Computed values

Ge(100)-(2×1):H, one H per surface dimer atom, reaction Ge-H* + InMe3 → Ge-InMe2* + CH4 (ligand exchange on a hydrogen-ended surface), 1.28 nm² surface cell | transition-state theory on HSE06-D3(BJ)//r2SCAN+rVV10 (remark: not checked against measurements) | log₁₀ of the rate of crossing the barrier from the gas, per free site, in s⁻¹, at p = 1 Torr and T = 100 °C: -3.3 | log₁₀ of the rate of crossing the barrier from the gas, per free site, in s⁻¹, at p = 1 Torr and T = 200 °C: -2.6 | log₁₀ of the rate of crossing the barrier from the gas, per free site, in s⁻¹, at p = 1 Torr and T = 300 °C: -2.1 | log₁₀ of the rate of crossing the barrier from the gas, per free site, in s⁻¹, at p = 1 Torr and T = 400 °C: -1.7 | common logarithm of the rate constant in s⁻¹ for the adsorbed reactant to cross the barrier at 100 °C: 0.7 | common logarithm of the rate constant in s⁻¹ for the adsorbed reactant to cross the barrier at 200 °C: 3.2
In-substituted 4H-SiC (P63mc, 6.25% of C atoms replaced, dopant density 3.0×10²¹ cm⁻³), periodic array of neutral dopants, site beside 4 Si (hexagonal), at the undoped r2SCAN lattice, a competing form, moved to the site beside 4 Si (quasi-cubic), site symmetry 3m | r2SCAN meta-GGA (remark: not checked against measurements) | energy above the ground-state defect configuration with 3m site symmetry: 0.18 eV | mean nearest-neighbour distance of indium: 2.343 Å | min. NN distance of In: 2.271 Å | longest bond length around In: 2.367 Å | off-site displacement of the indium atom: 0.00 Å